DFT results

| Compound | System | Functional | Remark | ΔEa,app (covered − clean), with gas-phase reference states [eV] |
|---|---|---|---|---|
| reaction Rh(cod)(Cp)* + O* → Rh(Cp)* + cyclo[CH(O)CH2CH2CHCHCH2CH2CH]* on Rh(111) precovered with 5.1 O per nm² | 1.57 nm² cell, cod: 1,5-cyclooctadiene | RPBE//rev-vdW-DF2 | the barrier may be too high, as the path starts above the reactants' lowest state; the clean surface's value is doubtful; only an estimate, as no saddle converged; the clean surface's cell may differ in width | 2.34 |
| elementary step H2O* ⟶ OH* + H* on a Ru(0001) surface precovered with 1,5-cyclooctadiene at 1.3 nm⁻² | 1.59 nm² cell, cod: 1,5-cyclooctadiene | r2SCAN+rVV10//rev-vdW-DF2 | the same calculation in rev-vdW-DF2 missed its lab check on clean surfaces' barriers; the clean surface's cell may differ in width | -0.04 |
| (CH3)2NNH2* → N(CH3)2* + NH2* on the Ir(111) surface with 1.9 (EtCp) nm⁻² preadsorbed | supercell area of 1.61 nm² | r2SCAN+rVV10//rev-vdW-DF2 | the same calculation in rev-vdW-DF2 missed its lab check on clean surfaces' barriers; the clean surface's cell may differ in width | 0.65 |